Relaxed structures from a DFT study of these cases:
- an O vacancy with added F near the interface of SiO2 on Si(001) (model 2)
- an O vacancy near the interface of SiO2 on Si(001) (model 2)

They can include metastable forms and reference structures, such as a clean host or a free molecule. Learned potentials proposed many of the starting structures, and made any amorphous part.

A periodic cell (FH6O83Si167, charge -1), relaxed in r2SCAN:
257
Lattice="12.1738 0 0 0 12.1738 0 0.0833 -0.0539 29.9199" pbc="T T T"
H 12.122 8.192 0.05
Si 9.07 6.957 0.197
Si 7.032 10.757 0.537
O 7.854 7.943 0.649
Si 4.106 5.252 0.667
Si 0.939 0.419 0.812
O 8.604 5.584 0.918
H 3.529 1.238 1.11
Si 10.059 3.017 1.082
O 3.856 6.804 1.051
Si 11.164 7.764 1.085
O 2.046 11.43 1.133
Si 4.914 1.766 1.216
Si 0.024 4.103 1.217
Si 10.913 11.654 1.25
Si 7.319 8.848 1.932
O 2.985 9.108 1.876
Si 6.148 0.061 2.21
Si 8.734 4.601 2.225
Si 1.135 2.342 2.296
Si 4.738 3.764 2.369
Si 3.539 7.658 2.409
Si 2.513 10.572 2.448
Si 9.921 1.159 2.473
Si 12.055 6.077 2.457
Si 10.993 9.665 2.458
Si 6.741 4.282 3.53
Si 5.588 8.009 3.497
Si 7.931 0.671 3.631
Si 9.032 9.197 3.614
Si 4.352 11.504 3.611
Si 2.958 3.012 3.679
Si 1.795 6.685 3.7
Si 10.273 5.468 3.815
Si 0.636 10.232 3.822
Si 11.646 1.82 3.87
Si 6.131 6.137 4.891
Si 3.679 1.171 4.975
Si 7.311 2.487 4.986
Si 2.391 4.847 5.048
Si 9.639 7.359 5.039
Si 4.939 9.722 5.01
Si 8.492 11.003 5.013
Si 0.049 12.114 5.127
Si 10.972 3.664 5.153
Si 1.221 8.44 5.164
Si 5.49 1.839 6.347
Si 4.292 5.49 6.303
Si 1.895 0.57 6.418
Si 9.113 3.043 6.424
Si 7.857 6.715 6.401
Si 11.5 7.898 6.43
Si 3.103 9.104 6.399
Si 6.704 10.369 6.4
Si 10.334 11.55 6.402
Si 0.616 4.279 6.483
Si 6.098 0.02 7.737
Si 4.884 3.67 7.71
Si 3.679 7.283 7.741
Si 9.738 1.204 7.764
Si 1.25 2.407 7.769
Si 8.502 4.884 7.762
Si 12.142 6.099 7.814
Si 7.282 8.543 7.766
Si 10.937 9.739 7.78
Si 2.485 10.927 7.777
Si 7.92 0.591 9.115
Si 11.584 1.788 9.121
Si 3.069 3.049 9.109
Si 6.688 4.26 9.121
Si 1.831 6.728 9.117
Si 5.466 7.928 9.126
Si 9.109 9.133 9.128
Si 0.62 10.343 9.116
Si 4.297 11.58 9.123
Si 10.319 5.474 9.153
Si 2.441 4.886 10.447
Si 3.663 1.215 10.487
Si 7.283 2.4 10.465
Si 10.947 3.614 10.464
Si 6.098 6.111 10.47
Si 9.728 7.329 10.491
Si 1.222 8.545 10.508
Si 4.88 9.763 10.494
Si 8.535 10.959 10.503
Si 12.196 12.144 10.517
Si 9.115 2.969 11.807
Si 0.604 4.276 11.787
Si 4.268 5.503 11.805
Si 7.909 6.739 11.847
Si 1.86 0.582 11.877
Si 5.474 1.803 11.867
Si 11.543 7.946 11.862
Si 3.045 9.204 11.858
Si 6.709 10.366 11.854
Si 10.374 11.507 11.892
Si 1.245 2.465 13.134
Si 8.494 4.831 13.081
Si 12.127 6.084 13.145
Si 3.664 7.348 13.131
Si 9.721 1.157 13.214
Si 4.88 3.676 13.168
Si 7.375 8.596 13.241
Si 2.42 10.954 13.345
Si 6.028 12.132 13.258
Si 11.005 9.726 13.35
Si 1.776 6.829 14.401
Si 11.602 1.836 14.463
Si 3.058 3.087 14.509
Si 6.726 4.268 14.505
Si 10.259 5.423 14.456
Si 5.502 7.971 14.483
Si 7.872 0.512 14.58
Si 9.177 9.126 14.743
Si 4.258 11.515 14.743
Si 0.646 10.295 14.798
Si 2.48 5.044 15.682
Si 7.394 2.438 15.825
Si 10.973 3.634 15.824
Si 6.307 6.201 15.782
Si 3.659 1.314 15.947
Si 9.384 7.056 15.925
Si 12.177 0.141 15.964
Si 1.008 8.284 16.084
Si 4.835 9.569 16.099
Si 8.502 10.971 16.132
O 7.808 6.643 16.408
Si 0.519 4.742 16.985
Si 4.188 6.079 16.991
Si 10.127 0.257 17.177
Si 5.561 2.005 17.184
Si 9.334 2.542 17.178
Si 3.143 8.255 17.246
Si 1.755 1.043 17.304
Si 11.118 6.505 17.524
Si 6.74 9.971 17.5
O 5.289 3.356 18.049
H 2.132 0.002 18.293
O 6.042 0.894 18.269
F 10.157 5.443 18.335
Si 1.398 3.16 18.45
Si 4.258 4.454 18.644
O 8.974 3.069 18.702
O 11.417 7.543 18.757
O 10.47 10.012 18.808
O 3.012 8.562 18.876
O 2.855 3.701 18.976
Si 6.02 11.618 18.973
Si 7.303 8.444 19.335
Si 10.65 11.56 19.26
O 6.36 7.103 19.447
O 8.89 8.045 19.462
Si 10.427 8.563 19.505
O 4.532 11.397 19.593
O 0.494 2.96 19.781
O 12.165 11.801 19.825
O 4.886 4.967 20.05
O 7.053 11.626 20.222
Si 8.892 3.048 20.31
Si 2.991 8.356 20.477
O 9.666 11.902 20.513
Si 5.441 6.381 20.591
H 6.968 9.205 20.559
O 8.004 1.79 20.793
O 2.396 0.084 20.857
O 4.163 7.324 20.947
Si 8.209 0.21 21.039
O 10.351 2.837 20.957
O 8.217 4.372 20.968
O 1.519 7.896 20.978
O 11.077 8.77 20.972
Si 3.7 11.295 20.967
Si 0.811 -0.01 21.178
Si 11.934 2.779 21.191
O 3.264 9.766 21.208
Si 0.084 7.953 21.724
O 0.239 1.363 21.805
O 11.714 6.436 21.816
O 6.357 5.999 21.886
O 4.627 11.716 22.222
O 0.133 3.905 22.272
Si 7.333 4.758 22.276
O 0.661 11.013 22.282
H 8.098 12.069 22.465
O 6.513 3.438 22.753
Si 12.011 5.33 22.938
O 0.174 8.66 23.193
Si 0.067 10.238 23.547
O 8.252 5.188 23.552
O 1.153 5.816 23.723
Si 4.622 0.004 23.762
O 4.955 1.576 23.78
O 10.719 10.756 23.776
O 10.816 5.321 24.012
Si 6.102 2.648 24.099
O 3.161 11.898 24.399
Si 9.429 4.787 24.593
O 5.729 11.407 24.64
O 9.578 3.175 24.726
O 7.347 1.863 24.797
O 8.222 10.623 24.782
O 0.959 10.539 24.875
O 3.242 5.212 25.01
O 5.614 6.348 24.96
O 6.32 8.881 24.951
Si 9.74 11.097 25.015
O 5.498 3.733 25.125
O 9.669 0.538 25.224
Si 1.658 5.411 25.184
Si 8.843 1.92 25.425
Si 6.739 10.388 25.353
Si 4.746 5.094 25.508
Si 2.393 10.99 25.484
O 0.975 3.986 25.6
Si 6.046 7.603 25.881
O 3.301 9.709 25.881
O 9.185 5.459 26.053
O 1.301 6.621 26.206
O 10.33 10.188 26.215
O 2.917 2.472 26.552
O 7.376 7.254 26.729
O 0.457 1.563 26.812
Si 1.379 2.921 26.76
O 4.851 7.913 26.926
O 2.172 11.777 26.878
O 8.763 2.234 27.008
O 6.684 10.532 26.985
O 4.724 5.172 27.125
H 3.626 2.657 27.178
Si 8.277 6.026 27.265
Si 3.73 9.005 27.284
O 12.027 8.506 27.492
Si 1.101 7.436 27.593
Si 11.143 9.882 27.564
Si 0.918 0.241 27.665
O 7.303 4.817 27.759
O 12.028 11.213 27.849
O 2.431 8.305 27.942
O 5.428 2.924 28.081
O 1.139 3.704 28.138
Si 5.769 4.516 28.154
O 5.512 0.3 28.256
O 4.421 10.064 28.311
Si 5.84 10.872 28.356
O 9.288 0.161 28.484
Si 8.877 1.729 28.523
O 9.158 6.59 28.509
O 0.924 6.286 28.738
O 10.013 9.797 28.75
Si 5.865 1.679 29.039
O 1.283 0.756 29.161
O 7.46 1.828 29.289
Si 1.312 4.791 29.299
O 9.878 2.658 29.387
O 5.495 5.132 29.614
Si 9.398 11.103 29.574
O 2.886 4.72 29.745

A periodic cell (FH6O83Si167, net moment 1 μB), relaxed in r2SCAN:
257
Lattice="12.1738 0 0 0 12.1738 0 0.0833 -0.0539 29.9199" pbc="T T T"
H 12.121 8.194 0.05
Si 9.065 6.963 0.199
Si 7.028 10.762 0.532
Si 4.101 5.257 0.665
O 7.85 7.95 0.65
Si 0.937 0.423 0.804
O 8.598 5.592 0.923
H 3.526 1.242 1.113
Si 10.056 3.022 1.078
O 3.851 6.808 1.052
Si 11.161 7.769 1.083
O 2.043 11.434 1.133
Si 4.911 1.771 1.212
Si 0.02 4.108 1.212
Si 10.909 11.658 1.244
Si 7.313 8.856 1.93
O 2.98 9.112 1.879
Si 6.146 0.066 2.207
Si 8.73 4.603 2.223
Si 1.131 2.346 2.289
Si 4.733 3.768 2.366
Si 3.533 7.662 2.408
Si 2.509 10.578 2.447
Si 9.918 1.163 2.47
Si 12.05 6.08 2.455
Si 10.989 9.67 2.454
Si 6.735 4.285 3.528
Si 5.583 8.013 3.495
Si 7.928 0.675 3.627
Si 9.028 9.203 3.611
Si 4.349 11.509 3.607
Si 2.952 3.015 3.674
Si 1.789 6.688 3.698
Si 10.269 5.47 3.813
Si 0.63 10.237 3.82
Si 11.644 1.823 3.866
Si 6.125 6.141 4.887
Si 3.673 1.174 4.971
Si 7.305 2.49 4.984
Si 2.385 4.849 5.044
Si 9.634 7.364 5.034
Si 4.933 9.726 5.006
Si 8.488 11.008 5.009
Si 10.967 3.667 5.149
Si 0.043 12.119 5.124
Si 1.214 8.444 5.16
Si 5.483 1.842 6.344
Si 4.286 5.494 6.297
Si 1.891 0.573 6.415
Si 9.108 3.046 6.42
Si 7.852 6.718 6.396
Si 11.493 7.903 6.425
Si 3.096 9.108 6.394
Si 6.699 10.373 6.394
Si 10.329 11.555 6.4
Si 0.611 4.281 6.479
Si 6.091 0.022 7.732
Si 4.876 3.675 7.705
Si 3.673 7.286 7.734
Si 9.731 1.208 7.763
Si 1.242 2.408 7.766
Si 8.497 4.887 7.755
Si 12.136 6.103 7.807
Si 7.277 8.547 7.759
Si 10.931 9.744 7.776
Si 2.48 10.93 7.773
Si 7.911 0.593 9.111
Si 11.578 1.79 9.121
Si 3.061 3.056 9.103
Si 6.684 4.262 9.113
Si 10.314 5.477 9.147
Si 1.825 6.732 9.11
Si 5.46 7.931 9.118
Si 9.102 9.137 9.123
Si 0.613 10.349 9.112
Si 4.293 11.582 9.119
Si 2.431 4.893 10.444
Si 3.66 1.222 10.477
Si 7.271 2.401 10.458
Si 10.939 3.618 10.461
Si 6.096 6.115 10.458
Si 9.721 7.333 10.483
Si 1.217 8.551 10.499
Si 4.882 9.765 10.489
Si 8.527 10.96 10.499
Si 12.187 12.145 10.518
Si 9.106 2.964 11.795
Si 0.594 4.282 11.788
Si 4.268 5.5 11.792
Si 7.905 6.738 11.838
Si 3.04 9.211 11.848
Si 1.855 0.603 11.867
Si 5.463 1.805 11.863
Si 11.536 7.956 11.851
Si 6.708 10.363 11.859
Si 10.362 11.509 11.893
Si 1.238 2.477 13.14
Si 8.472 4.822 13.062
Si 12.094 6.092 13.138
Si 3.682 7.356 13.108
Si 9.708 1.159 13.211
Si 4.862 3.677 13.165
Si 7.384 8.589 13.243
Si 2.444 10.979 13.324
Si 6.027 12.136 13.252
Si 10.982 9.717 13.351
Si 10.23 5.404 14.443
Si 1.787 6.795 14.357
Si 11.588 1.843 14.456
Si 3.046 3.099 14.524
Si 6.711 4.255 14.494
Si 5.508 7.968 14.482
Si 7.866 0.509 14.579
Si 4.262 11.534 14.747
Si 9.175 9.107 14.777
Si 0.623 10.401 14.752
Si 2.458 5.059 15.708
Si 7.373 2.432 15.822
Si 10.94 3.624 15.818
Si 6.285 6.18 15.771
Si 9.347 6.991 15.938
Si 1.359 8.472 15.918
Si 12.167 0.188 15.991
Si 3.654 1.326 15.96
Si 4.903 9.598 16.089
Si 8.511 10.979 16.137
O 7.779 6.604 16.428
Si 0.48 4.724 16.989
Si 4.195 6.071 17
Si 10.114 0.272 17.187
Si 5.555 2.005 17.2
Si 9.3 2.537 17.183
Si 1.759 1.057 17.325
Si 3.29 8.281 17.3
Si 6.774 9.989 17.519
Si 10.981 6.353 17.636
O 5.286 3.359 18.061
H 2.128 0.008 18.307
O 6.033 0.894 18.284
Si 1.396 3.169 18.479
F 10.137 5.402 18.622
O 11.45 7.591 18.586
O 8.935 3.058 18.703
Si 4.267 4.462 18.665
O 10.506 10.039 18.772
O 3.049 8.589 18.899
O 2.851 3.732 18.979
Si 6.013 11.62 18.993
Si 7.361 8.438 19.324
Si 10.649 11.581 19.266
O 6.393 7.116 19.449
O 8.95 8.022 19.365
Si 10.476 8.576 19.427
O 4.522 11.381 19.594
O 0.508 2.978 19.813
O 12.161 11.839 19.82
O 4.902 4.99 20.055
O 7.035 11.618 20.247
Si 8.882 3.032 20.318
Si 3.021 8.366 20.507
O 9.65 11.873 20.514
Si 5.477 6.397 20.601
H 7.1 9.197 20.565
O 7.999 1.774 20.802
O 2.394 0.088 20.854
O 10.352 2.802 20.928
O 11.132 8.732 20.888
O 8.228 4.36 20.98
O 4.207 7.348 20.956
O 1.552 7.871 20.973
Si 3.7 11.305 20.981
Si 8.202 0.195 21.06
Si 0.811 -0.005 21.183
Si 11.926 2.773 21.213
O 3.264 9.777 21.238
Si 0.108 7.934 21.706
O 0.243 1.361 21.823
O 11.731 6.42 21.797
O 6.39 6.01 21.887
O 4.635 11.743 22.218
O 0.094 3.896 22.3
Si 7.344 4.754 22.291
O 0.649 10.998 22.259
H 8.103 12.054 22.484
O 6.505 3.444 22.751
Si 12.006 5.335 22.95
O 0.159 8.654 23.164
Si 12.235 10.232 23.536
O 8.257 5.181 23.565
O 1.158 5.816 23.718
Si 4.625 0.014 23.768
O 4.956 1.585 23.794
O 10.715 10.75 23.766
O 10.812 5.357 24.02
Si 6.107 2.655 24.106
O 3.158 11.895 24.386
Si 9.438 4.792 24.608
O 5.731 11.41 24.637
O 9.602 3.181 24.728
O 7.364 1.874 24.784
O 8.222 10.632 24.779
O 6.324 8.885 24.949
O 0.963 10.526 24.854
O 3.245 5.208 25.005
O 5.612 6.355 24.956
Si 9.742 11.099 25.012
O 5.51 3.743 25.132
O 9.68 0.541 25.214
Si 1.663 5.412 25.184
Si 8.858 1.925 25.421
Si 6.741 10.392 25.353
Si 4.748 5.101 25.509
Si 2.392 10.987 25.473
O 0.973 3.989 25.596
Si 6.048 7.608 25.88
O 3.302 9.709 25.874
O 9.19 5.457 26.066
O 1.304 6.626 26.2
O 10.335 10.189 26.208
O 2.913 2.469 26.548
O 7.379 7.256 26.726
O 0.452 1.567 26.808
Si 1.376 2.922 26.756
O 4.855 7.919 26.925
O 2.162 11.777 26.863
O 8.768 2.237 27.003
O 6.683 10.538 26.984
O 4.722 5.182 27.126
H 3.622 2.66 27.172
Si 8.275 6.029 27.271
Si 3.729 9.009 27.28
O 12.027 8.508 27.488
Si 1.102 7.439 27.588
Si 11.142 9.883 27.561
Si 0.913 0.243 27.658
O 7.301 4.822 27.764
O 12.024 11.215 27.847
O 2.43 8.309 27.937
O 5.422 2.931 28.08
O 1.139 3.706 28.134
Si 5.765 4.523 28.156
O 5.508 0.306 28.252
O 4.416 10.071 28.307
Si 5.835 10.878 28.352
O 9.284 0.163 28.48
Si 8.875 1.732 28.518
O 9.156 6.596 28.513
O 0.922 6.289 28.734
O 10.01 9.799 28.745
Si 5.862 1.685 29.033
O 1.285 0.756 29.154
O 7.457 1.833 29.282
Si 1.31 4.795 29.293
O 9.876 2.66 29.386
O 5.491 5.138 29.616
Si 9.394 11.105 29.568
O 2.881 4.723 29.746

A periodic cell (FH6O83Si167, charge +1), relaxed in r2SCAN:
257
Lattice="12.1738 0 0 0 12.1738 0 0.0833 -0.0539 29.9199" pbc="T T T"
H 12.12 8.192 0.053
Si 9.06 6.963 0.204
Si 7.022 10.761 0.53
Si 4.095 5.255 0.663
O 7.846 7.952 0.654
Si 0.933 0.42 0.799
O 8.59 5.595 0.933
H 3.524 1.239 1.115
Si 10.052 3.02 1.076
O 3.844 6.805 1.054
Si 11.157 7.767 1.083
O 2.038 11.433 1.136
Si 4.909 1.77 1.209
Si 0.015 4.107 1.209
Si 10.904 11.656 1.242
Si 7.307 8.858 1.929
O 2.975 9.11 1.885
Si 6.143 0.065 2.204
Si 8.724 4.599 2.224
Si 1.125 2.344 2.285
Si 4.729 3.766 2.364
Si 3.528 7.658 2.408
Si 2.505 10.576 2.447
Si 9.914 1.161 2.469
Si 12.044 6.077 2.454
Si 10.985 9.669 2.453
Si 6.729 4.281 3.528
Si 5.578 8.009 3.495
Si 7.923 0.674 3.627
Si 9.024 9.202 3.611
Si 4.347 11.508 3.605
Si 2.947 3.012 3.67
Si 1.783 6.684 3.698
Si 10.264 5.466 3.813
Si 0.624 10.235 3.819
Si 11.639 1.821 3.864
Si 6.12 6.135 4.887
Si 3.668 1.172 4.967
Si 7.3 2.487 4.984
Si 2.381 4.845 5.041
Si 9.63 7.362 5.032
Si 4.928 9.723 5.003
Si 8.483 11.007 5.009
Si 10.963 3.663 5.149
Si 0.039 12.117 5.122
Si 1.21 8.441 5.158
Si 5.476 1.839 6.343
Si 4.279 5.489 6.296
Si 1.886 0.571 6.412
Si 9.103 3.043 6.42
Si 7.848 6.715 6.393
Si 11.488 7.901 6.423
Si 3.091 9.105 6.39
Si 6.692 10.37 6.392
Si 10.324 11.554 6.398
Si 0.607 4.278 6.477
Si 6.086 0.019 7.73
Si 4.868 3.669 7.708
Si 3.669 7.282 7.729
Si 9.727 1.205 7.763
Si 1.236 2.404 7.764
Si 8.492 4.886 7.755
Si 12.133 6.101 7.803
Si 7.273 8.544 7.755
Si 10.926 9.743 7.772
Si 2.476 10.927 7.768
Si 7.905 0.589 9.109
Si 11.574 1.79 9.121
Si 3.05 3.049 9.107
Si 6.677 4.258 9.113
Si 10.313 5.473 9.143
Si 1.822 6.73 9.104
Si 5.455 7.926 9.113
Si 9.097 9.137 9.119
Si 0.608 10.351 9.106
Si 4.285 11.578 9.118
Si 2.423 4.89 10.442
Si 3.653 1.21 10.483
Si 7.267 2.398 10.454
Si 10.935 3.617 10.462
Si 6.093 6.117 10.458
Si 9.717 7.33 10.473
Si 1.211 8.551 10.489
Si 4.886 9.761 10.483
Si 8.521 10.956 10.497
Si 12.178 12.141 10.518
Si 9.101 2.958 11.791
Si 0.592 4.278 11.791
Si 4.262 5.486 11.79
Si 7.906 6.735 11.833
Si 11.533 7.959 11.84
Si 3.032 9.208 11.839
Si 1.837 0.601 11.875
Si 5.459 1.802 11.858
Si 6.704 10.36 11.863
Si 10.353 11.51 11.895
Si 8.469 4.817 13.053
Si 12.077 6.098 13.127
Si 3.711 7.367 13.092
Si 9.702 1.158 13.213
Si 1.234 2.477 13.154
Si 4.86 3.669 13.165
Si 7.4 8.586 13.238
Si 6.029 12.14 13.247
Si 10.966 9.708 13.344
Si 2.463 10.966 13.329
Si 1.789 6.782 14.342
Si 10.224 5.398 14.437
Si 11.581 1.843 14.46
Si 3.05 3.098 14.531
Si 6.711 4.249 14.487
Si 5.525 7.962 14.476
Si 7.863 0.51 14.583
Si 9.175 9.104 14.792
Si 0.581 10.433 14.767
Si 4.267 11.549 14.754
Si 2.467 5.062 15.719
Si 7.369 2.434 15.821
Si 10.935 3.626 15.817
Si 6.289 6.171 15.766
Si 1.554 8.562 15.806
Si 9.344 6.971 15.943
Si 12.155 0.214 16.025
Si 3.651 1.331 15.979
Si 4.933 9.608 16.06
Si 8.505 10.984 16.141
O 7.776 6.594 16.43
Si 0.487 4.71 16.987
Si 4.217 6.056 17.009
Si 10.092 0.292 17.207
Si 5.563 2.003 17.21
Si 9.287 2.559 17.186
Si 3.349 8.264 17.331
Si 1.764 1.054 17.352
Si 6.78 9.986 17.536
Si 10.988 6.344 17.636
O 5.3 3.356 18.073
H 2.13 -0.013 18.315
O 6.045 0.884 18.281
Si 1.404 3.17 18.502
O 11.5 7.653 18.463
O 8.922 3.113 18.69
Si 4.285 4.456 18.683
F 10.219 5.432 18.709
O 10.522 10.069 18.753
O 3.069 8.607 18.902
O 2.863 3.736 18.98
Si 6.008 11.618 19.008
O 9.004 8.007 19.287
Si 7.413 8.422 19.315
Si 10.643 11.602 19.283
Si 10.521 8.59 19.368
O 6.43 7.114 19.45
O 4.513 11.387 19.594
O 0.527 3.004 19.84
O 12.156 11.874 19.82
O 4.919 5.002 20.061
Si 8.88 3.038 20.308
O 7.028 11.605 20.259
Si 3.041 8.372 20.519
O 9.638 11.86 20.529
Si 5.507 6.405 20.609
H 7.206 9.183 20.563
O 7.986 1.773 20.751
O 11.176 8.71 20.827
O 2.392 0.096 20.852
O 10.354 2.763 20.888
O 4.243 7.369 20.946
O 8.249 4.36 20.999
O 1.578 7.851 20.965
Si 3.698 11.316 20.99
Si 8.191 0.203 21.063
Si 0.81 0.005 21.19
Si 11.918 2.773 21.226
O 3.263 9.786 21.243
Si 0.126 7.921 21.691
O 0.248 1.368 21.836
O 11.741 6.413 21.785
O 6.414 6.016 21.892
O 0.641 10.993 22.244
O 4.639 11.755 22.218
O 12.215 3.892 22.322
Si 7.356 4.752 22.307
H 8.087 12.097 22.493
O 6.505 3.443 22.746
Si 11.996 5.343 22.961
O 0.158 8.653 23.139
Si 12.232 10.228 23.527
O 8.256 5.176 23.586
O 1.16 5.809 23.713
Si 4.628 0.018 23.774
O 4.963 1.587 23.8
O 10.713 10.743 23.759
O 10.803 5.393 24.031
Si 6.113 2.659 24.109
O 3.159 11.894 24.381
Si 9.445 4.796 24.625
O 5.734 11.408 24.636
O 9.625 3.185 24.73
O 7.38 1.884 24.775
O 0.967 10.519 24.839
O 8.224 10.637 24.779
O 6.33 8.884 24.948
O 3.245 5.2 25.002
O 5.605 6.359 24.951
Si 9.745 11.099 25.01
O 5.518 3.748 25.132
O 9.69 0.543 25.205
Si 1.663 5.408 25.183
Si 8.873 1.928 25.417
Si 6.744 10.391 25.354
Si 4.748 5.102 25.508
Si 2.391 10.984 25.469
O 0.967 3.988 25.594
Si 6.047 7.607 25.879
O 3.3 9.707 25.87
O 9.194 5.449 26.084
O 1.303 6.624 26.196
O 10.34 10.191 26.204
O 2.907 2.47 26.543
O 7.377 7.248 26.724
O 0.446 1.564 26.807
Si 1.37 2.92 26.754
O 4.856 7.921 26.925
O 2.155 11.774 26.856
O 8.776 2.236 26.999
O 6.684 10.538 26.985
O 4.722 5.185 27.125
H 3.616 2.654 27.17
Si 8.271 6.026 27.28
Si 3.727 9.007 27.277
O 12.025 8.505 27.488
Si 1.1 7.437 27.585
Si 11.141 9.88 27.56
Si 0.909 0.24 27.656
O 7.299 4.817 27.773
O 2.429 8.306 27.934
O 12.022 11.212 27.852
O 5.413 2.931 28.079
O 1.132 3.701 28.134
Si 5.761 4.522 28.156
O 5.503 0.305 28.252
O 4.411 10.071 28.304
Si 5.829 10.878 28.348
O 9.279 0.16 28.479
Si 8.873 1.73 28.514
O 9.15 6.596 28.521
O 0.919 6.287 28.731
O 10.006 9.795 28.742
Si 5.859 1.685 29.029
O 1.284 0.753 29.153
O 7.454 1.834 29.276
Si 1.305 4.793 29.288
O 9.873 2.655 29.387
O 5.485 5.135 29.618
Si 9.39 11.101 29.563
O 2.874 4.718 29.748
